Computed values

Calculations on a neutral Te monovacancy (next to 6 Sb) in a sheet of GeSb2Te4 (28 atoms per supercell) with optB86b-vdW (remark: doubtful) yield a workfunction of 4.51 eV.
With DFT (r2SCAN), we obtain for the (001) face of Cu2Ti (No. 63) (t_film = 4.4 Å) a workfunction of 4.57 eV.
In the lab, YB6 (Pm-3m) shows a work function of 2.22 eV (thermionic emission). Calculations on the (111) surface of YB6 (Pm-3m) (7.0 Å film) with DFT-LDA yield a workfunction of 5.07 eV.
With DFT (PBE), we obtain for a (001)-oriented film of HfC (~12 Å thick, outermost Hf replaced by Zr) a workfunction of 4.00 eV.
With DFT (PBEsol), we obtain for the (001) face of Al2Ti (No. 141) (t_film = 6.0 Å) a workfunction of 4.32 eV.
Experiment gives NiSi2 (Fm-3m) a work function of 5.03 eV. With DFT (PBE), we obtain for the (110) face of fluorite-type NiSi2 (t_film = 3.8 Å) a workfunction of 4.50 eV.
With DFT (PBEsol), we obtain for the (100) face of VS2 (No. 136) (t_film = 8.5 Å) a workfunction of 5.69 eV.
Calculations on a (11-20)-oriented film of CuAl (~8 Å thick ({110} of the parent cubic lattice)) with DFT (PBEsol) yield a workfunction of 4.52 eV.
Calculations on the (10-10) face of MnCdTe2 (No. 164) (t_film = 14.7 Å) with DFT (PBEsol) (remark: not the ground state) yield a workfunction of 4.91 eV.
With optB88-vdW, we obtain for the (001) face of η-Sn4Au (No. 68) (t_film = 13.0 Å) a workfunction of 4.30 eV.
With DFT (PBEsol), we obtain for the (100) face of NiPtGeSi (No. 4) (t_film = 14.6 Å) a workfunction of 4.73 eV.
When ZrN (Fm-3m) is measured, the work function is 3.9 eV. With DFT (PBEsol), we obtain for the (001) face of rock-salt ZrN (No. 225) (t_film = 4.6 Å) a workfunction of 2.62 eV.
With DFT-LDA, we obtain for the (110) surface of KHg2 (Imma) (6.5 Å film) (remark: doubtful) a workfunction of 3.07 eV.
With DFT (PBE), we obtain for the (110) surface of Ti3Co2NiSi3 (Amm2) (7.0 Å film) a workfunction of 4.13 eV.
With DFT (PBE), we obtain for a (010)-oriented film of IrTiSi2 (thickness: approx. 9 Å, indexing: ordered cell, substitution: Ge for outermost Si) a workfunction of 4.41 eV.
Calculations on the (10-10) face of ZnAu (No. 194) (t_film = 13.6 Å) with DFT (PBEsol) yield a workfunction of 4.10 eV.
With DFT (PBE), we obtain for the (100) surface of Cu2Sb-type MnAlGe (P4/nmm) (7.8 Å film) a workfunction of 4.61 eV.
Calculations on the (11-20) face of SnCdPAs (No. 160) (t_film = 6.4 Å) with DFT (PBEsol) yield a workfunction of 5.08 eV.
Calculations on a (001) film of NiSi (about 8 Å thick, with Pd for the outermost Ni) with r2SCAN+SOC yield a workfunction of 4.66 eV.
Calculations on the (010) face of CaBAs (No. 12) (t_film = 3.6 Å) with DFT (PBEsol) yield a workfunction of 4.71 eV.
Calculations on a sheet of HfZrSSe2Te with DFT (PBEsol) yield a workfunction of 4.99 eV.
Calculations on a sheet of 1T-FeCl2 (P-3m1) (1 layer) with DFT-LDA yield a workfunction of 5.68 eV.
With DFT (PBE), we obtain for the (100) surface of WMoSi4 (Cmmm) (9.1 Å film) a workfunction of 4.28 eV.
With DFT (r2SCAN), we obtain for the (10-10) face of rhombohedral Ni3C (t_film = 5.2 Å) a workfunction of 4.86 eV.
Calculations on the (100) face of FeB-type HfSi (No. 62) (t_film = 6.8 Å) with DFT-LDA yield a workfunction of 2.78 eV.
With DFT (PBEsol), we obtain for the (110) surface of B2 MgSc (Pm-3m) (5.0 Å film) a workfunction of 3.51 eV.
In the lab, In (I4/mmm) shows a work function of 4.1 eV (approximate). Calculations on the (111) surface of In (Im-3m) (15.1 Å film) with DFT (PBE) yield a workfunction of 3.83 eV.
Calculations on the (100) face of Co2GeSi (No. 4) (t_film = 9.1 Å) with DFT (r2SCAN) yield a workfunction of 4.58 eV.
With DFT (PBE), we obtain for the (100) face of Ni2LaP2 (No. 139) (t_film = 6.0 Å) a workfunction of 3.86 eV.
Calculations on a 2D sheet of Mo3WO12 (No. 38) (number of layers: 2) with rev-vdW-DF2 (remark: doubtful) yield a workfunction of 8.18 eV.
Calculations on the (100) face of NiTiGe2 (No. 31) (t_film = 7.7 Å) with optB88-vdW yield a workfunction of 4.30 eV.
With DFT (PBEsol), we obtain for vanadium on the W site in a sheet of WS2 (with 8.33% vanadium and +0.5% equibiaxial strain in the sheet plane) a workfunction of 5.71 eV.